Rh<sub>3</sub>Ga(100) surface [#59] (6.6 Å film) was studied in PET-OMat-S (machine-learned potential), where its specific surface energy equals 1.57 J m⁻².

RhNbO<sub>4</sub>(110) surface [#109] (11.9 Å film) was studied in WC (remark: doubtful: it includes the strain energy of another functional's geometry), where its specific surface energy equals 1.37 J m⁻².